Simulation summary

Calculations on Nb₃Ta₄N₇ (space group #187) with PBEsol+DMFT yield a largest lasting moment of a d shell in the paramagnet of 0.060 μB and a largest instantaneous moment of a d shell of 1.574 μB.

Calculations on Ni6In2C (space group Fm-3m) with PBEsol+DMFT yield a largest lasting moment of a d shell in the paramagnet of 0.056 μB, a largest instantaneous moment of a d shell of 1.012 μB and a mass enhancement of the quasiparticles of 1.338.

With PBEsol+DMFT, we obtain for the point defect Mn_{Si} in triiron silicide (space group #225) (1 out of 8) a largest lasting moment of a d shell in the paramagnet of 2.510 μB and a largest instantaneous moment of a d shell of 2.953 μB.

Calculations on Co2Hf3Ge4 (space group C2/m) with PBEsol+DMFT yield a largest lasting moment of a d shell in the paramagnet of 0.248 μB, a largest instantaneous moment of a d shell of 1.390 μB and a mass enhancement of the quasiparticles of 1.310.

With PBEsol+DMFT, we obtain for the point defect Mo_{Hf} in Pt₉TaHf₂ (space group #123) (1 out of 4) a largest lasting moment of a d shell in the paramagnet of 2.673 μB and a largest instantaneous moment of a d shell of 3.042 μB.

With PBEsol+DMFT, we obtain for Fe substituting for Pd in PdIn (space group Pm-3m) (12.5% Fe) a largest lasting moment of a d shell in the paramagnet of 1.734 μB and a largest instantaneous moment of a d shell of 2.153 μB.

With PBEsol+DMFT, we obtain for the point defect Cl_{C} in Nb₂CN (space group #194) (1 out of 8) a largest lasting moment of a d shell in the paramagnet of 0.085 μB and a largest instantaneous moment of a d shell of 1.645 μB.

With PBEsol+DMFT, we obtain for the point defect Re_{Mn} (site 1 of 2) in AuMn₄C₂As (space group #187) (1 out of 16) a largest lasting moment of a d shell in the paramagnet of 2.691 μB and a largest instantaneous moment of a d shell of 3.073 μB.

With PBEsol+DMFT, we obtain for the point defect Na_{Sr} in Fe₂SrOSe₂ (space group #59) (1 out of 4) (remark: not the ground state) a largest lasting moment of a d shell in the paramagnet of 3.870 μB and a largest instantaneous moment of a d shell of 3.913 μB.

With PBEsol+DMFT, we obtain for BaFeCoP2 (space group I-4m2) a largest lasting moment of a d shell in the paramagnet of 0.165 μB and a largest instantaneous moment of a d shell of 1.717 μB.

With PBEsol+DMFT, we obtain for the point defect V_{Cr}[0] in GaCrTaC (space group #187) (32-atom host supercell) a largest lasting moment of a d shell in the paramagnet of 0.753 μB and a largest instantaneous moment of a d shell of 2.102 μB.

Calculations on Bi₃RuMnP (space group #6) with PBEsol+DMFT (remark: not the ground state) yield a largest lasting moment of a d shell in the paramagnet of 3.440 μB and a largest instantaneous moment of a d shell of 3.597 μB.

With PBEsol+DMFT, we obtain for Ga₈Au₄ReMn₃ (space group #42) a largest lasting moment of a d shell in the paramagnet of 2.913 μB and a largest instantaneous moment of a d shell of 3.195 μB.

With PBEsol+DMFT, we obtain for the point defect v_{Te}[0] in Pt₂VSe₄Te₂ (space group #12) (27-atom host supercell) a largest lasting moment of a d shell in the paramagnet of 2.109 μB and a largest instantaneous moment of a d shell of 2.536 μB.

With PBEsol+DMFT, we obtain for B substituting for P (next to 2 Co, 1 Fe and 1 P) in FeCoP4 (space group P2/m) (1 in 16) a largest lasting moment of a d shell in the paramagnet of 0.190 μB and a largest instantaneous moment of a d shell of 1.594 μB.

With PBEsol+DMFT, we obtain for a neutral Mg vacancy in MgCu2O4 (space group Imma) (28-atom cell) a largest lasting moment of a d shell in the paramagnet of 0.343 μB and a largest instantaneous moment of a d shell of 0.998 μB.

Calculations on Co₇Ru₅ (space group #187) with PBEsol+DMFT yield a largest lasting moment of a d shell in the paramagnet of 0.898 μB and a largest instantaneous moment of a d shell of 1.683 μB.

With PBEsol+DMFT, we obtain for the point defect Sn_{As} in H₂CuFe₂As₂O₁₀ (space group #2) (1 out of 4) (remark: not the ground state) a largest lasting moment of a d shell in the paramagnet of 4.713 μB and a largest instantaneous moment of a d shell of 4.740 μB.

With PBEsol+DMFT, we obtain for a (010) slab of Fe₂Ti₄As₃ (approximately 11 Å in thickness, {10-10}-oriented in the parent hexagonal frame, hafnium in place of the outermost titanium) a largest lasting moment of a d shell in the paramagnet of 1.353 μB, a largest instantaneous moment of a d shell of 2.136 μB and a mass enhancement of the quasiparticles of 1.935.

Calculations on Co₃Ir₃W₂ (space group #187) with PBEsol+DMFT yield a largest lasting moment of a d shell in the paramagnet of 0.322 μB and a largest instantaneous moment of a d shell of 1.492 μB.

Calculations on MnOF₂ (space group #14) with PBEsol+DMFT yield a largest lasting moment of a d shell in the paramagnet of 4.698 μB and a largest instantaneous moment of a d shell of 4.734 μB.

With PBEsol+DMFT, we obtain for the (001) Co₃Si surface (space group #63) (t_film = 10.9 Å) a largest lasting moment of a d shell in the paramagnet of 1.520 μB, a largest instantaneous moment of a d shell of 1.832 μB and a mass enhancement of the quasiparticles of 2.714.

Calculations on a neutral H interstitial in 2H-VSe2 (space group P63/mmc) (24-atom cell) with PBEsol+DMFT yield a largest lasting moment of a d shell in the paramagnet of 0.606 μB and a largest instantaneous moment of a d shell of 1.870 μB.

Calculations on the (11-20) Ni₂CoSr surface (space group #166) (t_film = 4.0 Å) with PBEsol+DMFT yield a largest lasting moment of a d shell in the paramagnet of 1.629 μB and a largest instantaneous moment of a d shell of 1.829 μB.